DFT-PBEsol run on rhombohedral CsGeBr3 (R3m), Al substitutional on Ge, 1 in every 7 substituted finished: substitution energy = -0.39 eV
MACE-MPA-0 (machine-learned potential) run on MoTaS4 (P-6m2), P substitutional on S (next to 3 Mo), 1 in every 16 substituted (remark: doubtful: it includes the strain energy of another functional's geometry) finished: substitution energy = 1.29 eV
DFT-PBEsol run on Co3Fe (P4/mmm), Ni substitutional on Co (next to 12 Co), 1 in every 24 substituted finished: substitution energy = -0.02 eV
DFT-r2SCAN run on GaRhLi2 (F-43m), Ir substitutional on Rh, 1 in every 8 substituted (remark: doubtful) finished: substitution energy = 0.10 eV
PET-MAD-S 1.6 (machine-learned potential) run on Ti3WO8 (Cmmm), Hf substitutional on Ti (site 1 of 2), 1 in every 6 substituted finished: substitution energy = -1.10 eV
SevenNet-0 (machine-learned potential) run on Fe9Co7 (Pm-3m), Mn substituting for Fe (next to 8 Fe), 1 in 18 finished: substitution energy = 0.38 eV
PET-OMat-S (machine-learned potential) run on AuBe5-type Ni5Zr (F-43m), vanadium substitutional on Zr, 1 in every 4 substituted finished: substitution energy = 1.88 eV
DFT-PBEsol run on Fe2Ni (P-3m1), Cu substituting for Ni, 1 in 9 finished: substitution energy = 0.34 eV
r2SCAN+D3(BJ) run on hexagonal In2ZnS4 (P6_3mc), Ga substitutional on Zn, 1 in every 6 substituted finished: substitution energy = 0.18 eV
DFT (LDA) run on Ag5Zn8 (I-43m), Mg substituting for Zn (12-fold site), 1 in 16 (remark: doubtful: it includes the strain energy of another functional's geometry) finished: substitution energy = -0.36 eV
PET-OMat-S (machine-learned potential) run on wurtzite CdS (P63mc), In substituting for Cd, 1 in 18 finished: substitution energy = 0.42 eV
DFT-PBEsol run on orthorhombic Co2Si, Ni substitutional on Co (site 1 of 2), 1 in every 16 substituted finished: substitution energy = -0.11 eV
DFT (LDA) run on VHfS4 (P-3m1), Fe substitutional on vanadium, 1 in every 4 substituted (remark: doubtful: it includes the strain energy of another functional's geometry) finished: substitution energy = 1.90 eV
DFT (LDA) run on Sn3SSe5 (P3m1), I substituting for S, 1 in 4 (remark: doubtful: it includes the strain energy of another functional's geometry) finished: substitution energy = -0.18 eV
AM05 run on Ti2SrBaO6 (Amm2), Nb substitutional on Ti, 1 in every 8 substituted (remark: doubtful: it includes the strain energy of another functional's geometry) finished: substitution energy = 1.22 eV
TPSS run on KO (P-62m), Cl substitutional on O (site 1 of 2), 1 in every 18 substituted (remark: doubtful: it includes the strain energy of another functional's geometry) finished: substitution energy = -0.59 eV